Simulation summary

hydrogen-passivated Si(100)-2×1 surface with one hydrogen atom on each dimer atom, etch step (*Si)2(*SiH)SiF + HF(g) + H2O(g) → (*Si)(*SiH)SiF2 + *SiH + H2O(g) (HF breaking the Si-Si back bond, with H2O as the proton's relay; biaxially strained by -2%), 1.14 nm² surface cell by r²SCAN+rVV10 (remark: the saddle covers only a later part of the step) -> Si-F distance at the transition state (a bond that the reaction forms) 1.65 Å, O-H distance at the transition state (a bond that the reaction forms) 0.99 Å, Si-H distance at the transition state (a bond that the reaction forms) 1.93 Å, fluorine–hydrogen separation in the transition state for the bond that breaks 1.65 angstrom, oxygen–hydrogen separation in the transition state for the bond that breaks 1.13 angstrom, scissile Si–Si bond length in the transition-state geometry 3.03 angstrom
amorphous SiO2 with a surface OH density of 4.1 nm⁻², etch step (*O)SiF3 + CH2F2(g) → *OCH2F + SiF4(g) (CH2F2 breaking the last Si-O back bond; once the site has reacted with 2 HF), at the Si atom initially coordinated to three F at 1.56, 1.57 and 1.57 Å and one O at 1.60 Å, breaking the 1.60 Å bond, 1.45 nm² supercell by r²SCAN+rVV10 (remark: one patch of a glass that a learned potential made; one site of one small amorphous model; the surface is metastable, as it has a lower form) -> Si-F distance at the transition state (a bond that the reaction forms) 1.68 Å, O-C distance at the transition state (a bond that the reaction forms) 2.38 Å, fluorine–carbon separation in the transition state for the bond that breaks 2.37 angstrom, silicon–oxygen separation in the transition state for the bond that breaks 1.67 angstrom, TS imaginary frequency (lower bound) 200 1/cm